First-principles data

[DFT (r2SCAN)] Si (Fd-3m), 90° Shockley partial dislocation with an Hf interstitial, Burgers vector 1/6⟨112⟩, line along ⟨110⟩, glide plane (111), core structure: glide set, with the double-period reconstruction, one defect per 15.4 Å of line (remark: this method missed its lab check; an electronic state is unsure): binding energy to the dislocation (positive = attractive) at a Fermi level 0.07 eV above the VBM = 0.94 eV, binding energy to the dislocation (positive = attractive) at a Fermi level 0.59 eV above the VBM = 1.15 eV
[DFT (r2SCAN)] GaSb (F-43m), Ga-site Be in the core of the 30° Ga-core Shockley partial, Burgers vector 1/6⟨112⟩, line along ⟨110⟩, glide plane (111), core structure: glide set, with its core atoms paired along the line, one defect per 17.3 Å of line (remark: this method missed its lab check in Si; only the best place tried, as it's hardly bound or is repelled; includes the potential of a charged line, which depends on the cell): E_b to the dislocation (q = -1, E_b > 0 attractive) = -0.08 eV
[DFT (r2SCAN)] SiC (F-43m), Si-site Al in the core of the 30° Si-core Shockley partial, Burgers vector 1/6⟨112⟩, line along ⟨110⟩, glide plane (111), core structure: glide set, with its core atoms paired along the line, one defect per 12.3 Å of line (remark: this method missed its lab check in Si): defect–dislocation interaction energy at E_F = E_g/2 above the VBM, attraction counted as positive, charge +1 at the core and -1 in bulk = 0.72 eV, E_b to the dislocation (q = -1, E_b > 0 attractive) = 0.43 eV
[RPBE on PBEsol geometries] Pt (Fm-3m), Sc on Pt's site at the 1/2⟨110⟩ 60° dislocation, Burgers vector 1/2⟨110⟩, line along ⟨110⟩, glide plane (111), one defect per 8.3 Å of line (remark: the same calculation in r2SCAN missed its lab check in other metals): defect–dislocation binding energy, positive for attraction = 0.16 eV
[dielectric-dependent r²SCAN hybrid on r²SCAN geometries] GaAs (F-43m), Ga-site Ti in the core of the 30° Ga-core Shockley partial, Burgers vector 1/6⟨112⟩, line along ⟨110⟩, glide plane (111), core structure: glide set, with its core atoms paired along the line, one defect per 16.0 Å of line (remark: the same calculation in r2SCAN missed its lab check in Si): E_b to the dislocation (q = 0, E_b > 0 attractive) = 0.42 eV
[DFT (r2SCAN)] GaP (F-43m), As on Ga's site at the P core of the Lomer edge dislocation, Burgers vector 1/2⟨110⟩, line along ⟨110⟩, glide plane (001), core structure: 5/7 ring, one defect per 15.4 Å of line (remark: this method missed its lab check in Si; may be much too strong, as the cell's other dislocations add to the shear; the crystal between the cell's cores is strongly sheared): defect–dislocation interaction energy at E_F = E_g/2 above the VBM, attraction counted as positive, charge 0 at the core and +1 in bulk = 1.21 eV, E_b to the dislocation (q = +1, E_b > 0 attractive) = 0.59 eV, E_b to the dislocation (q = 0, E_b > 0 attractive) = 1.15 eV, E_b to the dislocation (q = -1, E_b > 0 attractive) = 1.98 eV
[DFT (r2SCAN)] Ge (Fd-3m), Pb on Ge's site at the 90° Shockley partial, Burgers vector 1/6⟨112⟩, line along ⟨110⟩, glide plane (111), core structure: glide set, with the double-period reconstruction, one defect per 16.1 Å of line (remark: this method missed its lab check in Si): binding energy to the dislocation (positive = attractive) at a Fermi level 0.02 eV above the VBM = 0.51 eV, binding energy to the dislocation (positive = attractive) at a Fermi level 0.24 eV above the VBM = 0.51 eV
[HSE06 on r²SCAN geometries] AlN (P63mc), Al-site Sc at an a-type TED, Burgers vector 1/3⟨11-20⟩, line along [0001], glide plane (1-100), core structure: 4 ring, one defect per 10.0 Å of line (remark: the same calculation in r2SCAN missed its lab check in Si; the clean core has a lower form, which was corrected for): binding energy to the dislocation (positive = attractive) at a Fermi level 0.5 eV above the VBM = 2.33 eV, binding energy to the dislocation (positive = attractive) at a Fermi level 3.72 eV above the VBM = 2.33 eV
[RPBE on PBEsol geometries] W (Im-3m), Au on W's site at the 1/2⟨111⟩ 71° mixed dislocation, Burgers vector 1/2⟨111⟩, line along ⟨111⟩, glide plane (110), one defect per 8.2 Å of line (remark: the same calculation in r2SCAN missed its lab check): defect–dislocation binding energy, positive for attraction = 1.33 eV
[HSE06 on r²SCAN geometries] GaN (P63mc), interstitial O at the threading edge (a-type) dislocation, Burgers vector 1/3⟨11-20⟩, line along [0001], glide plane (1-100), core structure: 8 ring, one defect per 10.4 Å of line (remark: the same calculation in r2SCAN missed its lab check in Si; the clean core has a lower form, which was corrected for; the core shifts or is rebuilt, so it depends on the defects' spacing): E_b to the dislocation (q = 0, E_b > 0 attractive) = 4.87 eV, E_b to the dislocation (q = +2, E_b > 0 attractive) = 3.97 eV
[DFT (r2SCAN)] ZnTe (F-43m), substitutional Na on the Zn site at a perfect screw dislocation, Burgers vector 1/2⟨110⟩, line along ⟨110⟩, lowest core structure found, one defect per 17.3 Å of line (remark: this method missed its lab check in Si): E_b to the dislocation (q = -1, E_b > 0 attractive) = 0.84 eV
[HSE06 on r²SCAN geometries] InP (F-43m), Ni_In at the In core of the perfect 60° dislocation, Burgers vector 1/2⟨110⟩, line along ⟨110⟩, glide plane (111), core structure: glide set, with a 5/7 ring and a single period, one defect per 16.7 Å of line (remark: the same calculation in r2SCAN missed its lab check in Si): defect–dislocation interaction energy at E_F = E_g/2 above the VBM, attraction counted as positive, charge 0 at the core and -1 in bulk = 0.55 eV, E_b to the dislocation (q = 0, E_b > 0 attractive) = 1.00 eV, E_b to the dislocation (q = -1, E_b > 0 attractive) = 0.43 eV
[RPBE on PBEsol geometries] Ta (Im-3m), Ta-site Zn at an edge dislocation with b ∥ ⟨100⟩, Burgers vector ⟨100⟩, line along ⟨011⟩, glide plane (011), one defect per 9.3 Å of line (remark: the same calculation in r2SCAN missed its lab check): defect–dislocation binding energy, positive for attraction = 1.29 eV
[DFT-PBEsol] Nb (Im-3m), substitutional Ru (Nb site) at the 1/2⟨111⟩ dislocation of edge character, Burgers vector 1/2⟨111⟩, line along ⟨112⟩, glide plane (110), one defect per 8.0 Å of line (remark: the same calculation in r2SCAN missed its lab check in other metals): defect–dislocation binding energy, positive for attraction = 0.12 eV
[DFT (r2SCAN)] CdTe (F-43m), Al on Cd's site at the Te core of the Frank partial of interstitial type, Burgers vector 1/3⟨111⟩, line along ⟨110⟩, fault plane (111), lowest core structure found, one defect per 18.5 Å of line (remark: this method missed its lab check in Si; includes the potential of a charged line, which depends on the cell): E_b to the dislocation (q = +1, E_b > 0 attractive) = 0.39 eV